{"formula": "In2ZnPd8", "sg": "No. 12", "xc": "r²SCAN", "interband contribution to ε_2 at 3 eV": 10, "interband contribution to ε_2 at 5 eV": 5.7}
{"formula": "TiHfSi2", "sg": "No. 11", "xc": "r²SCAN", "interband contribution to ε_2 at 3 eV": 14, "interband contribution to ε_2 at 5 eV": 13}
{"formula": "Pt12MgB4", "sg": "No. 204", "xc": "r²SCAN", "interband contribution to ε_2 at 0.5 eV": 43, "interband contribution to ε_2 at 0.75 eV": 35, "interband contribution to ε_2 at 1 eV": 39, "interband contribution to ε_2 at 1.25 eV": 32, "interband contribution to ε_2 at 1.5 eV": 35, "interband contribution to ε_2 at 2 eV": 26}
{"formula": "GaBa2Si", "sg": "No. 38", "xc": "r²SCAN", "interband contribution to ε_2 at 0.5 eV": 8.2, "interband contribution to ε_2 at 0.75 eV": 9.2, "interband contribution to ε_2 at 1 eV": 14, "interband contribution to ε_2 at 1.25 eV": 12, "interband contribution to ε_2 at 1.5 eV": 12, "interband contribution to ε_2 at 2 eV": 12}
{"formula": "YAgAs2", "sg": "Pnma", "xc": "r²SCAN", "interband contribution to ε_2 at 0.5 eV": 13, "interband contribution to ε_2 at 0.75 eV": 12, "interband contribution to ε_2 at 1 eV": 14, "interband contribution to ε_2 at 1.25 eV": 19, "interband contribution to ε_2 at 1.5 eV": 19, "interband contribution to ε_2 at 2 eV": 20}
{"formula": "Al6Au3Y2", "sg": "No. 189", "xc": "r²SCAN", "interband contribution to ε_2 at 3 eV": 18, "interband contribution to ε_2 at 5 eV": 6.8}
{"formula": "PbCdCa", "sg": "No. 189", "xc": "r²SCAN", "interband contribution to ε_2 at 0.5 eV": 5.7, "interband contribution to ε_2 at 0.75 eV": 10, "interband contribution to ε_2 at 1 eV": 16, "interband contribution to ε_2 at 1.25 eV": 40, "interband contribution to ε_2 at 1.5 eV": 35, "interband contribution to ε_2 at 2 eV": 30}
{"formula": "Ru2Zr3Si4", "sg": "No. 12", "xc": "r²SCAN", "interband contribution to ε_2 at 3 eV": 15, "interband contribution to ε_2 at 5 eV": 11}